1. atomic Cl adlayer on Mo(110), 1.12 nm² surface supercell: rev-vdW-DF2 work function at a coverage of 7.1 per nm² 4.63 eV, adsorbate Bader charge, averaged over the adlayer, at 7.1 adsorbates/nm² -0.57 e, work function at a coverage of 8.0 per nm² 4.59 eV, adsorbate Bader charge, averaged over the adlayer, at 8.0 adsorbates/nm² -0.56 e, work function at a coverage of 8.9 per nm² 4.63 eV, adsorbate Bader charge, averaged over the adlayer, at 8.9 adsorbates/nm² -0.55 e
2. adsorbed SiCl on the (110) surface of tungsten, 1.14 nm² surface supercell: rev-vdW-DF2 work function at a coverage of 7.0 per nm² 5.43 eV, adsorbate Bader charge, averaged over the adlayer, at 7.0 adsorbates/nm² -0.17 e, work function at a coverage of 8.8 per nm² 5.18 eV, adsorbate Bader charge, averaged over the adlayer, at 8.8 adsorbates/nm² -0.13 e, work function at a coverage of 10.5 per nm² 4.94 eV, adsorbate Bader charge, averaged over the adlayer, at 10.5 adsorbates/nm² -0.10 e
3. one Cd atom on free-standing graphene with a single C vacancy whose 3 rim atoms are replaced by N, where it lands, in a periodic sheet of 71 atoms: r²SCAN+rVV10 φ on the metal-atom side 4.31 eV
4. H-covered Ir(100) at a coverage of 3.4 H atoms/nm², starting from the clean surface, surface unit cell of 1.18 nm²: RPBE//r²SCAN+rVV10 (remark: r2SCAN+rVV10 missed its lab check on level shifts) electronic work function 5.36 eV, change in work function from the unmodified surface -0.04 eV
5. pseudomorphic Co/Fe(100), 2 ML thick: r²SCAN+rVV10 electronic work function (EWF) 4.15 eV, minimum first-layer–substrate Fe distance 2.49 Å, Bader charge per atom in the first layer -0.14 e, magnitude of the topmost atomic layer's Hirshfeld magnetic moment per atom (spin only) 2.01 Bohr magnetons, surface-layer d-band centre with respect to the Fermi level -1.72 eV
6. an adlayer of OH on Si-terminated C54-TiSi2(111), 1.36 nm² cell: rev-vdW-DF2 (remark: the surface itself rearranges; lies above a mixture of thinner and denser layers in rev-vdW-DF2) work function at a coverage of 2.2 per nm² 4.50 eV, adsorbate Bader charge, averaged over the adlayer, at 2.2 adsorbates/nm² -0.81 e, work function at a coverage of 4.4 per nm² 4.07 eV, adsorbate Bader charge, averaged over the adlayer, at 4.4 adsorbates/nm² -0.82 e
7. tetragonal NbP (I4_1md), isolated 0.44 nm thick (112) slab, Nb-terminated upper face, dissimilar lower face, 4 atomic layers: r²SCAN (remark: this method missed its lab check on elements' work functions; counted from a Fermi level inside its gap) electron work function W, mean of the top and bottom sides 4.55 eV
8. Me-amd adlayer on Ru(0001), 1.59 nm² cell, Me-amd: N,N'-dimethylacetamidinate: rev-vdW-DF2 work function at a coverage of 2.5 per nm² 2.81 eV, adsorbate Bader charge, averaged over the adlayer, at 2.5 adsorbates/nm² -0.46 e, work function at a coverage of 3.1 per nm² 2.63 eV, adsorbate Bader charge, averaged over the adlayer, at 3.1 adsorbates/nm² -0.48 e, work function at a coverage of 3.8 per nm² 2.38 eV, adsorbate Bader charge, averaged over the adlayer, at 3.8 adsorbates/nm² -0.50 e
9. Rh (Fm-3m), free-standing 0.19 nm thick (100) film, 1 atomic layer: RPBE on rescaled r²SCAN geometries (remark: this method missed its lab check on elements' work functions) workfunction ϕ 5.22 eV
10. Nb (Im-3m), free-standing 0.83 nm diameter [110] nanowire, 14 atoms per repeat: PBEsol on rescaled r²SCAN geometries (remark: this method missed its lab check on elements' work functions) workfunction ϕ 3.52 eV
11. layer of N atoms adsorbed on Sc/Si-terminated ScSi(010) (lattice constants c < a < b), 1.16 nm² surface supercell: rev-vdW-DF2 (remark: the surface itself rearranges; lies above a mixture of thinner and denser layers in rev-vdW-DF2; the thin slab's top layer has slid) work function at a coverage of 12.0 per nm² 3.39 eV, adsorbate Bader charge, averaged over the adlayer, at 12.0 adsorbates/nm² -2.04 e
12. RuAl(100)-Al surface carrying an atomic F adlayer, 1.07 nm² surface supercell: rev-vdW-DF2 work function at a coverage of 16.7 per nm² 6.17 eV, adsorbate Bader charge, averaged over the adlayer, at 16.7 adsorbates/nm² -0.90 e
13. single-atom Fe on a free-standing graphene monolayer with a 4-atom vacancy (central C + 3 first neighbours), as-landed position, N_sheet = 68 with PBC: r²SCAN+rVV10 φ on the metal-atom side 4.50 eV
14. pristine Cu(111), inhibitor layer of butylphosphonic acid (bound by BuPO3H2 → PC4H10O3* + ½ H2), 1.48 nm² supercell, coverage of 0.7 molecules/nm²: r²SCAN+rVV10 vacuum level relative to the Fermi level, E_vac − E_F 4.42 eV
15. initially bare Ni(100), after adsorbing 4.2 S per nm², 0.96 nm² cell: r²SCAN+rVV10 (remark: this method missed its lab check on level shifts) electronic work function 5.33 eV, change in work function from the unmodified surface 0.27 eV
16. an adlayer of SiCl on Pt(111), 1.29 nm² cell: rev-vdW-DF2 (remark: the surface itself rearranges) work function at a coverage of 4.7 per nm² 5.66 eV, adsorbate Bader charge, averaged over the adlayer, at 4.7 adsorbates/nm² 1.21 e, work function at a coverage of 7.8 per nm² 5.20 eV, adsorbate Bader charge, averaged over the adlayer, at 7.8 adsorbates/nm² 1.24 e